First-principles data

vitreous Al₂SiO₅, reaction Al-O + NH3 → Al-NH2 + H-O of one molecule with one Al-O bond, at one 1.72 Å bond picked for a low transition state and for a low product, with the attacked Al bonded to 4 O, and the leaving O to 2 Al at an angle of 169° to the bond, with the molecule beside it, before it reacts by r2SCAN+rVV10 (remark: a learned potential made the glass; other bonds change too) → q_Bader(attacked Al) 2.50 e, QTAIM charge of the leaving O atom -1.63 e, Bader charge of the nitrogen from the molecule -1.39 e, transferred-H Bader charge 0.44 e
amorphous LaAlO3, reaction Al-O + NH3 → Al-NH2 + H-O of one molecule with one Al-O bond, at one 1.81 Å bond picked as typical, with the attacked Al bonded to 4 O, and the leaving O to 2 Al and 2 La at angles of 94°, 97° and 158° to the bond, before the molecule comes by r2SCAN+rVV10 (remark: a learned potential made the glass) → q_Bader(attacked Al) 2.46 e, QTAIM charge of the leaving O atom -1.62 e